Calculated properties

Al3GaN4 (P-4m2) by DFT (PBEsol) => Debye temperature from elastic constants 805.3 K
ZrVC2 (P4/mmm) by r2SCAN meta-GGA => Debye temperature from elastic constants 797.0 K
HfMoCP (P3m1) by DFT (PBEsol) => Debye temperature from elastic constants 496.3 K
ScGa2AlN4 (Cmmm) by DFT (PBEsol) => Debye temperature from elastic constants 790.9 K